{"compound": "Ca2NbO4", "space_group": "Pbam, No. 55", "method": "DFT-HSE06", "energy of formation [eV per atom]": -2.91}
{"compound": "Sc2SeS2", "space_group": "Immm, No. 71", "method": "r²SCAN+rVV10", "energy of formation [eV per atom]": -2.12}
{"compound": "Al2(CN2)C", "space_group": "P-4m2, No. 115", "method": "DFT-r2SCAN", "energy of formation [eV per atom]": -0.38}
{"compound": "TiSe5", "space_group": "Cmcm, No. 63", "method": "r²SCAN+D4", "energy of formation [eV per atom]": -0.65}
{"compound": "LiPd6Al", "space_group": "Fm-3m, No. 225", "method": "DFT-r2SCAN", "energy of formation [eV per atom]": -0.44}
{"compound": "Sc3RhZn2", "space_group": "Cmmm, No. 65", "method": "DFT-r2SCAN", "energy of formation [eV per atom]": -0.62}
{"compound": "Cu3AlSe4", "space_group": "I-42m, No. 121", "method": "DFT-r2SCAN", "energy of formation [eV per atom]": -0.48}
{"compound": "MgInAlTe4", "space_group": "I-4", "method": "DFT-r2SCAN", "energy of formation [eV per atom]": -0.68}
{"compound": "Sr2Au5Zn5", "space_group": "Pmmm, No. 47", "method": "DFT-r2SCAN", "energy of formation [eV per atom]": -0.48}
{"compound": "wurtzite MgSe", "space_group": "P6_3mc, No. 186", "observed": "MgSe (phase not stated): formation enthalpy -272.9 kJ/mol", "method": "DFT-r2SCAN", "energy of formation [eV per atom]": -1.48}
{"compound": "ScNiCu2", "space_group": "R-3m, No. 166", "method": "DFT-r2SCAN", "energy of formation [eV per atom]": -0.25}
{"compound": "SbTeSe4", "space_group": "P2/m", "method": "vdW-DF-cx", "energy of formation [eV per atom]": -0.09}
{"compound": "LaWBO6", "space_group": "P2_1, No. 4", "method": "DFT-HSE06", "energy of formation [eV per atom]": -2.75}
{"compound": "Cd2GeO4", "space_group": "Pnma, No. 62", "method": "DFT-HSE06", "energy of formation [eV per atom]": -1.39}
{"compound": "Ti2VMo2", "space_group": "I4/mmm, No. 139", "method": "r²SCAN+rVV10", "energy of formation [eV per atom]": -0.03}
{"compound": "CaGa2As2", "space_group": "P2/m, No. 10", "method": "DFT-r2SCAN", "energy of formation [eV per atom]": -0.77}
{"compound": "Na6TeO6", "space_group": "P2_1/c, No. 14", "method": "DFT-r2SCAN", "energy of formation [eV per atom]": -1.55}
{"compound": "AgGaTe2", "space_group": "Ibam, No. 72", "observed": "AgGaTe2 (I-42d): formation enthalpy -140.2 kJ/mol", "method": "r²SCAN+rVV10", "energy of formation [eV per atom]": -0.26}
{"compound": "AgGa3As2Te2", "space_group": "P-4m2, No. 115", "method": "r²SCAN+rVV10", "energy of formation [eV per atom]": -0.34}
{"compound": "MnCo3Ge2", "space_group": "Pmma, No. 51", "method": "DFT-r2SCAN", "energy of formation [eV per atom]": -0.03}
{"compound": "MgCd3Se4", "space_group": "I-42m, No. 121", "method": "r²SCAN+rVV10", "energy of formation [eV per atom]": -0.91}
{"compound": "Sr4CdTl3", "space_group": "I4/mmm, No. 139", "method": "DFT-PBEsol", "energy of formation [eV per atom]": -0.44}
{"compound": "CdZnGe2P4", "space_group": "I-4, No. 82", "method": "DFT-r2SCAN", "energy of formation [eV per atom]": -0.22}
{"compound": "K6Ti2O7", "space_group": "P2_1/c, No. 14", "method": "DFT-r2SCAN", "energy of formation [eV per atom]": -2.42}
{"compound": "LiBeSb", "space_group": "P6_3mc, No. 186", "method": "DFT-r2SCAN", "energy of formation [eV per atom]": -0.33}
{"compound": "Ge2S3", "space_group": "C2, No. 5", "method": "r²SCAN+D4", "energy of formation [eV per atom]": -0.31}
{"compound": "spinel Cu2GeO4", "space_group": "I4_1/amd, No. 141", "method": "r²SCAN+U", "energy of formation [eV per atom]": -1.27}
{"compound": "Ba3WN4", "space_group": "Pbca, No. 61", "method": "DFT-r2SCAN", "energy of formation [eV per atom]": -1.14}
{"compound": "YWN3", "space_group": "C2/c, No. 15", "method": "DFT-r2SCAN", "energy of formation [eV per atom]": -1.21}
{"compound": "Sc2PtGe", "space_group": "P2_1/m, No. 11", "method": "DFT-r2SCAN", "energy of formation [eV per atom]": -1.15}
{"compound": "wurtzite-derived Zn3MoN4", "method": "r²SCAN+rVV10", "energy of formation [eV per atom]": -0.39}
{"compound": "Zr3ZnO", "space_group": "Cmcm", "method": "DFT-r2SCAN", "energy of formation [eV per atom]": -1.34}